Simulation summary

According to r2SCAN with half a core hole, an O atom (neighbours Ga at 2.00 Å (which has 5 O), Zn at 2.03 Å (5 O), Zn at 2.08 Å (4 O), In at 2.10 Å (4 O); 2.91 Å from the defect) at an O vacancy (charge +2; the missing O was bonded to 1 In, 1 Ga and 1 Zn; nearest metals In at 2.6 Å, Zn at 2.9 Å and Zn at 3.4 Å) in amorphous InGaZnO4 of low density (5.24 g/cm³) (1 eV broadening, energy scale calibrated to ZnO's measured peak) (remark: not checked against measurements; a learned potential made the glass; includes a lasting rearrangement of the glass) has a σ_peak (O K-edge absorption, 1st of 2 peaks) of 1.04 Mb and an absolute height of the 2nd of 2 peaks in the oxygen K-edge absorption spectrum of 0.84 Mb.